Task: estimate the r2SCAN+rVV10 result for a surface Ti atom (bonded to 5 N, and to C of the adsorbate; 0.1 Å above the adsorbate-free surface's top heavy atom) beside intact adsorbed butanal on clean TiN(100) (at a coverage of 0.86/nm²).
Answer: shortest Ti–N bond length 2.11 Å, largest bonded Ti–N distance 2.18 Å and Ti(surface)-C(adsorbate) bond distance 2.26 Å